With DFT-r2SCAN, we obtain for monoclinic AgCu₂STe (P2₁/m) an elastic stiffness C46 of 0.5 GPa.

With DFT-r2SCAN, we obtain for triclinic BaN₄O₄Si₄Sr (P1) an electron DOS effective mass of 1.4 m₀, a CB effective density of states at room temperature of 4.3e+19 per cm³, a CB1–CB2 separation of 0.03 eV, a hole effective mass of 3.5 m₀, a hole DOS effective mass of 4.1 m₀ and a valence band effective density of states Nv at room temperature of 2.1e+20 per cm³.

Calculations on hexagonal AgMg₃Pd₂Y₃ (P6̄2m) with DFT-r2SCAN yield an intraband plasma frequency of 3.66 eV, an rms Fermi velocity ⟨v_F²⟩^(1/2) of 3.81 ×10⁵ m/s, a bulk resistivity × electron mean free path of 15.6 ×10⁻¹⁶ Ω m², a lowest Drude plasma frequency of 2.86 eV, an ωp,max of 4.87 eV and a ρ0λ along the best axis of 8.79 ×10⁻¹⁶ Ω m².

With DFT-r2SCAN, we obtain for orthorhombic In₃Mg₃Zn (Cmmm) a Zn-3d N(EF) per eV per Zn atom of 0.007, an In-5s N(EF) per eV per In atom of 0.11 and an In-5p N(EF) per eV per In atom of 0.47.

With DFT-r2SCAN, we obtain for rhombohedral PtSeY₂ (R3̄m) an E_form of -1.65 eV/atom.

Calculations on Na2SrHgBr6 (R3) with r2SCAN+rVV10 yield a strontium electric field gradient (Vzz) of 1.06 ×10²¹ V/m², an EFG asymmetry parameter η at the Sr site of 0.00, a size of the Sr NMR quadrupolar coupling CQ of 7.81 MHz and a Sr NQR frequency ν_NQR (highest line) of 1.30 MHz.

Calculations on rhombohedral CaCuNi₂ (R3̄m) with DFT-r2SCAN yield a modulus of rigidity of 47.5 GPa, a Young's modulus of elasticity of 125 GPa, a Poisson's ratio of 0.31, a theoretical density of 6.31 g/cm3, a hydrostatic bulk modulus of 110 GPa and a universal anisotropic index of 0.19.

Calculations on tetragonal Ga₉Ru₅Y₂ (I4/mmm) with DFT-r2SCAN yield an unscreened plasma energy of the conduction electrons of 2.36 eV, a smallest eigenvalue of the unscreened plasma frequency tensor of 2.17 eV, a lowest bulk plasmon energy of 17.20 eV, a fraction of incident sunlight absorbed by an opaque specimen of 50 %, a luminous transmittance T_lum for a 10 nm thin film of 23 % and a spectral width of the hyperbolic regime of 0.00 eV.